DFT results

r²SCAN molecular dynamics predicts that the recoil ejection of SiH2 from the surface of Si(100)-(2×1):H surface (initially one H per dimer atom) with HCl added at a coverage of 0.8 nm⁻² (1.18 nm² cell, 0 K, one simulation of a 6.438 eV kick along the outward normal to the whole SiH$_2$ unit, which is anchored by 2 Si-Si bonds and whose Si sits 1.78 Å below the top atom) has a magnetic moment summed over the atomic spheres of the SiH$_2$ at 8.47 fs of 0.00 Bohr magnetons, a magnetic moment summed over the atomic spheres of the SiH$_2$ at 18.21 fs of 0.00 Bohr magnetons, a magnetic moment summed over the atomic spheres of the SiH$_2$ at 29.14 fs of 0.00 Bohr magnetons, a magnetic moment summed over the atomic spheres of the SiH$_2$ at 47.27 fs of 0.00 Bohr magnetons, a magnetic moment summed over the atomic spheres of the SiH$_2$ at 87.03 fs of 0.00 Bohr magnetons and a magnetic moment summed over the atomic spheres of the SiH$_2$ at 157.49 fs of 0.00 Bohr magnetons.